Computed values

[r2SCAN on HSE06 geometries] m-zirconium dioxide, Y_Zr-N_O pair, charge -1, spin 1/2, on the O site with 4 Zr at a mean 2.21 Å, about C1 symmetry, nucleus: Zr with 6 O at 2.07 to 2.25 Å and 1 N at 2.25 Å, 2.25 Å from the atom with the most spin (remark: this charge is never the stable one; the sign means little, as η is near 1): quadrupolar coupling constant of ⁹¹Zr = -21.3 MHz